First-principles data

When K2Ti2O5(111) (No. 12) is calculated with DFT-r2SCAN, the surface energy is 0.6 J/m2.

When Hf3Zr2Ni2(101) (No. 12) (spin-restricted) is calculated with DFT-r2SCAN, the surface energy is 1.9 J/m2.

When the (100) surface of Ti3TaC4 (Pm-3m) is calculated with DFT-r2SCAN, the surface energy is 1.8 J/m2.

When cubic double perovskite Ba2CaMoO6(110) is calculated with DFT-r2SCAN, the surface energy is 1.0 J/m2.

When Ca2Pd3Cu(0001) (No. 166) is calculated with DFT-r2SCAN, the surface energy is 1.2 J/m2.

When Ba2CdAs2(150) (No. 36) is calculated with r2SCAN+rVV10, the surface energy is 0.7 J/m2.

We ran r2SCAN+rVV10 on AgCu2SbTe4(110) (No. 121) and found that its surface energy is 0.4 J/m2.

When L12 TiCo3(100) is calculated with DFT-r2SCAN, the surface energy is 2.5 J/m2.

We ran DFT-r2SCAN on Ag6MgF12(10-11) (No. 148) and found that its surface energy is 0.4 J/m2.

When the (110) surface of Nb3Ni3C (Fd-3m) is calculated with DFT-r2SCAN, the surface energy is 2.5 J/m2.

We ran r2SCAN+U on Li4Fe3GaO8(111) (No. 115) and found that its surface energy is 1.5 J/m2.

We ran DFT-r2SCAN on quadruple perovskite CaCu3Ti4O12(110) and found that its surface energy is 1.3 J/m2.

We ran DFT-r2SCAN on chalcopyrite-type NaPN2(100) and found that its surface energy is 1.8 J/m2.

When the (10-17) surface of NaPrTe2 (R-3m) is calculated with r2SCAN+rVV10, the surface energy is 0.5 J/m2.

We ran DFT-r2SCAN on the (110) surface of Ti4N (Cmmm) and found that its surface energy is 2.2 J/m2.

We ran DFT-r2SCAN on the (114) surface of scheelite SrWO4 (I41/a) and found that its surface energy is 0.7 J/m2.